{"compound": "Y3AuAl3Sn2", "space_group": "P-62m", "method": "DFT-r2SCAN", "electrons per atom (filled shells, Sn 5s)": 1.2, "band centre from the Fermi level (filled shells, Sn 5s) [eV]": -8.16, "electrons per atom (filled shells, Sn 5p)": 3.0, "band centre from the Fermi level (filled shells, Sn 5p) [eV]": -2.98}
{"compound": "MgZr2In2", "space_group": "P4/mbm", "method": "DFT-r2SCAN", "nearest neighbours (In–In) [Å]": 2.77, "nearest neighbours (Zr–In) [Å]": 2.90, "nearest neighbours (Mg–In) [Å]": 2.93}
{"compound": "BaEu2Si3O10", "space_group": "P21/m", "method": "DFT-r2SCAN", "formation energy [eV per atom]": -3.20}
{"compound": "Y5SiTe5", "space_group": "C2/m", "method": "r2SCAN+rVV10", "unscreened plasma energy of free electrons [eV]": 2.67, "least unscreened plasma energy over polarisations [eV]": 2.40, "lowest plasmon [eV]": 0.93, "width of clear window above plasmon [eV]": 0.30, "sunlight absorbed by an opaque piece [%]": 68, "daylight through a 10 nm film [%]": 54}
{"compound": "C14H12B2O4", "space_group": "P21/c", "method": "r2SCAN+rVV10", "hole mass (at 9° from the normal to the ab plane) [m_e]": 0.76, "hole mass (along b) [m_e]": 4.5, "hole mass (at 9° from a) [m_e]": 12}
{"compound": "HfZrTiAg", "space_group": "P4mm", "method": "DFT-r2SCAN", "resistivity times mean free path along worst axis [×10⁻¹⁶ Ω m²]": 30.6}
{"compound": "chromium(III) tantalate", "space_group": "P21/c", "method": "r2SCAN+U", "sizes of spin moments (with spin-orbit coupling, Cr) [μB]": 2.46}
{"compound": "Mg2TiPd9", "space_group": "P4/mmm", "method": "DFT-r2SCAN", "states at the Fermi level [per eV per atom]": 0.85}
{"compound": "La2CoGa6", "space_group": "Fm-3m", "method": "DFT-r2SCAN", "electrons per atom (filled shells, La 5d)": 2.4, "band centre from the Fermi level (filled shells, La 5d) [eV]": -2.60, "electrons per atom (filled shells, La 4f)": 0.2, "band centre from the Fermi level (filled shells, La 4f) [eV]": -1.56, "electrons per atom (filled shells, Co 3d)": 7.9, "band centre from the Fermi level (filled shells, Co 3d) [eV]": -1.47}
{"compound": "ScPdPtCu", "space_group": "F-43m", "method": "DFT-r2SCAN", "mean Bader charge (Sc) [e]": 1.67, "mean Bader charge (Pd) [e]": -0.60, "mean Bader charge (Pt) [e]": -1.19, "mean Bader charge (Cu) [e]": 0.12}
{"compound": "Rb2Pm2US6", "space_group": "C2/m", "method": "r2SCAN+rVV10 shifted to the HSE06 gap", "refractive index at 589 nm (perpendicular to the ab plane)": 2.00, "refractive index at 589 nm (at 11° from a)": 2.18, "refractive index at 589 nm (at 11° from b)": 2.18}
{"compound": "Nb2Rh5Ga", "space_group": "Pbam", "method": "DFT-r2SCAN", "volume [Å³ per atom]": 14.6}
{"compound": "YSc2HfAs4", "space_group": "P2/m", "method": "DFT-r2SCAN", "bulk modulus [GPa]": 98}
{"compound": "SrCa5Zn6", "space_group": "Cmmm", "method": "DFT-r2SCAN", "nearest neighbours (Ca–Zn) [Å]": 3.13, "nearest neighbours (Sr–Zn) [Å]": 3.25}
{"compound": "SrCr2SnO6", "space_group": "R3", "method": "r2SCAN+U", "bulk over shear modulus": 1.90, "longitudinal sound speed [km/s]": 7.02, "transverse sound speed [km/s]": 3.91, "mean sound speed [km/s]": 4.35, "Debye temperature [K]": 574, "minimum lattice thermal conductivity [W/(m K)]": 1.6}
{"compound": "CsBeVSe3", "space_group": "Cmcm", "method": "r2SCAN+rVV10 shifted to the HSE06 gap", "computed onset above band gap [eV]": 0.09, "onset of direct absorption at 10 per μm [eV]": 1.43, "direct absorption at 589 nm [per μm]": 4.7, "efficiency of an ideal solar cell 0.5 μm thick by direct absorption [%]": 30.6}
{"compound": "La2YRu", "space_group": "Cmcm", "method": "DFT-r2SCAN", "volume [Å³ per atom]": 29.6}
{"compound": "CaPuV2O8", "space_group": "I-4m2", "method": "DFT-r2SCAN", "effective density of valence states at 300 K [per cm³]": 8.8e+20, "distance to the next valence band of its spin [eV]": 0.00, "distance to the valence top of the other spin [eV]": 0.61}
{"compound": "UAsSe4", "space_group": "P2/m", "method": "DFT-HSE06", "computed least direct gap [eV]": 1.71}
{"compound": "VNi15Si4", "space_group": "P4/mmm", "method": "DFT-r2SCAN", "unscreened plasma energy of free electrons [eV]": 1.87, "least unscreened plasma energy over polarisations [eV]": 1.31, "lowest plasmon [eV]": 19.52, "plasmonic quality −ε1/ε2 at 633 nm": 0.37, "sunlight absorbed by an opaque piece [%]": 34, "daylight through a 10 nm film [%]": 15}
{"compound": "C2H6OSe", "space_group": "P-1", "method": "r2SCAN+rVV10", "electron mass (at 24° from a) [m_e]": 0.66, "electron mass (at 16° from [110]) [m_e]": 0.80, "electron mass (at 7° from c) [m_e]": 1.9}
{"compound": "InCmBr6", "space_group": "C2", "method": "r2SCAN+rVV10", "site moments (Cm) [μB]": 6.74}
{"compound": "NaCdVO4", "space_group": "Cmcm", "method": "DFT-r2SCAN", "bulk over shear modulus": 3.97, "longitudinal sound speed [km/s]": 4.44, "transverse sound speed [km/s]": 1.93, "mean sound speed [km/s]": 2.18, "Debye temperature [K]": 272, "minimum lattice thermal conductivity [W/(m K)]": 0.81}
{"compound": "UGeSe", "space_group": "I4/mmm", "method": "DFT-r2SCAN", "unscreened plasma energy of free electrons [eV]": 1.55, "least unscreened plasma energy over polarisations [eV]": 0.92, "lowest plasmon [eV]": 17.76, "sunlight absorbed by an opaque piece [%]": 53, "daylight through a 10 nm film [%]": 42, "width of hyperbolic range [eV]": 0.00}
{"compound": "ordered CsSb0.5As0.5", "space_group": "Imm2", "method": "r2SCAN+rVV10", "volume [Å³ per atom]": 40.6}
{"compound": "AlTi2O5", "space_group": "Cmcm", "method": "r2SCAN+U", "quadrupole coupling size (Ti) [MHz]": 24.4, "highest NQR line (Ti) [MHz]": 5.03}
{"compound": "Yb3SiO", "space_group": "Pnma", "method": "DFT-r2SCAN", "states at the Fermi level [per eV per atom]": 0.35}
{"compound": "Co2Al", "space_group": "Cmcm", "method": "DFT-r2SCAN", "site moments (Al) [μB]": -0.06}
{"compound": "Zr2FeGe", "space_group": "P21/m", "method": "DFT-r2SCAN", "resistivity times mean free path along worst axis [×10⁻¹⁶ Ω m²]": 47.3}
{"compound": "TaCrPt6", "space_group": "P4/mmm", "method": "DFT-r2SCAN", "nearest neighbours (Pt–Pt) [Å]": 2.76, "nearest neighbours (Ta–Pt) [Å]": 2.76, "nearest neighbours (Cr–Pt) [Å]": 2.79}
{"compound": "CaY2Sc", "space_group": "R3m", "method": "DFT-r2SCAN", "permittivity at 633 nm (ε1)": -5.1, "permittivity at 633 nm (ε2)": 17}
{"compound": "ordered Ba0.5Sr2.5Bi2", "space_group": "C2/m", "method": "r2SCAN+rVV10", "mean Bader basin volume (Ba) [Å³]": 31.9, "mean Bader basin volume (Sr) [Å³]": 24.2, "mean Bader basin volume (Bi) [Å³]": 65.0}